Calculated properties

At the hybrid DFT (HSE06) level, N on O's site next to Zn on Ga's site in β-Ga2O3 in C2/m (charge +3, spin 1/2, on the Ga site with 4 O at a mean 1.84 Å and the O site with 3 Ga at a mean 1.91 Å, about Cs symmetry, nucleus: O with 1 N at 1.36 Å and 2 Ga at 1.97 to 2.25 Å, 1.36 Å from the atom with the most spin, mean of 2 alike) shows a net p spin on the atom (in its PAW sphere) of 0.085 electrons.
According to hybrid DFT (HSE06), iridium replacing aluminum in sapphire (Al2O3) (charge -2, spin 1, about C3 symmetry, nucleus: O with 3 Al at 1.78 to 1.91 Å and 1 Ir at 2.32 Å, 2.32 Å from the atom with the most spin, mean of 3 alike) (remark: this charge is never the stable one) has a net p spin on the atom (in its PAW sphere) of 0.053 electrons.